DFT results

amorphous Si3N4 surface terminated with 4.3 NH2 and 4.3 NH per nm², etch step (*N)2(*NH)SiF + HF(g) + HF(g) → (*N)(*NH)SiF2 + *NH + HF(g) (HF breaking the Si-N back bond (to *N), with a second HF as the proton's relay), reacting Si: initial d(Si-F) = 1.61 Å, d(Si-N) = 1.70, 1.78, 1.82 Å, 1.78 Å bond broken, 1.16 nm² supercell
functional: RPBE//r2SCAN+rVV10
remark: not checked against measurements; a proton is already shared or passed in the adsorbed state; one patch of a glass that a learned potential made; one site of one small amorphous model; the surface is metastable, as it has a lower form
co-adsorption energy of both molecules before reaction (negative if bound): -1.05 eV

TMS-capped α-cristobalite SiO2(101) (2.4 OTMS/nm², 2.4 OH/nm²), etch step (*O)Si(CH3)3 + HF(g) + HF(g) → (*O)SiF(CH3)2 + CH4(g) + HF(g) (HF replacing CH3, with a second HF as the proton's relay), cell area 1.63 nm²
functional: RPBE//r2SCAN+rVV10
remark: not checked against measurements
co-adsorption energy of both molecules before reaction (negative if bound): -0.53 eV
reaction energy (from the separated reactants to the separated products): -1.89 eV
reaction energy (from the separated reactants to the separated products, at the best site found): -2.22 eV
reaction energy (from the separated reactants to the adsorbed products, before desorption): -1.69 eV